Calculated properties

DFT (r2SCAN) gives Pd$_{\mathrm{Al}}$ in PtAl$_2$ (space group Fm-3m, #225) a net Bader charge of palladium of -0.37 e, a μ(Pd) of 0 μB, a relaxation volume ΔV$_{rel}$ of 0.6 Å^3, a closest Pd-Pt contact of 2.65 Å and a closest Pd-Al contact of 2.91 Å.
DFT (r2SCAN) predicts that palladium diffusing by the vacancy mechanism in NbC (space group Fm-3m, #225) (substitutional on the Nb site, paired with V_Nb) has a Q$_{Bader}$(Pd), lowest-energy state of 0.46 e, a magnetic moment of Pd in the lowest-energy state of 0 μB, a defect relaxation volume in the ground state of -2.9 Å^3 and a shortest Pd-C distance in the lowest-energy state of 2.17 Å.